{"formula": "Hf₃Ge₃N₈", "sg": "C2", "case": "Al-on-Ge substitution (Al_Ge) (site 1 of 2), substituted fraction x = 1/6", "xc": "AM05", "remark": "doubtful: it includes the strain energy of another functional's geometry", "substitution energy [eV]": -1.03}
{"formula": "Au₃CuSn₄", "sg": "P-3m1", "case": "Sb-on-Sn substitution (Sb_Sn) (site 1 of 4), substituted fraction x = 1/24", "xc": "LDA", "remark": "doubtful: it includes the strain energy of another functional's geometry", "substitution energy [eV]": 0.29}